Q: What does transition-state theory with Eckart tunneling on ωB97M-V//ωB97X-D3(BJ) give for the gas-phase protolysis Si(CH3)(OH)3 + H2O → Si(OH)4 + CH4 (remark: this method missed its lab check on rates)?
A: The log10 of the reaction efficiency k/k_coll at 100 °C in the high-pressure limit is -27.6, the log10 of the reaction efficiency k/k_coll at 200 °C in the high-pressure limit is -23.1, the log10 of the reaction efficiency k/k_coll at 300 °C in the high-pressure limit is -20.2 and the log10 of the reaction efficiency k/k_coll at 400 °C in the high-pressure limit is -18.1.

Task: estimate the transition-state theory with Eckart tunneling on ωB97M-V//ωB97X-D3(BJ) result for the oxidative addition Ir(CH2CHCH2)(CO)3(g) + CH3OH(g) → IrH(CH2CHCH2)(CH3O)(CO)3(g) (remark: this method missed its lab check on rates; may be far slower at low pressure).
Answer: log10 of the reaction efficiency k/k_coll at 100 °C in the high-pressure limit -31.0, log10 of the reaction efficiency k/k_coll at 200 °C in the high-pressure limit -25.6, log10 of the reaction efficiency k/k_coll at 300 °C in the high-pressure limit -22.0 and log10 of the reaction efficiency k/k_coll at 400 °C in the high-pressure limit -19.4